DFT results

PBEsol + Boltzmann transport predicts that L21 Ni$_{2}$HfAl (remark: the same calculation in r2SCAN missed its lab check) has a ρ$_{ph}$(295 K) of 35.7 uOhm cm and a ρ$_{ph}$(373 K) of 45.3 uOhm cm.

r2SCAN + spin-orbit coupling + Boltzmann transport predicts that AuCu3-type YSn3 (Pm-3m) (remark: the same calculation in r2SCAN missed its lab check; the phonons aren't converged) has a ρ$_{ph}$(295 K) of 33.7 uOhm cm and a ρ$_{ph}$(373 K) of 41.9 uOhm cm.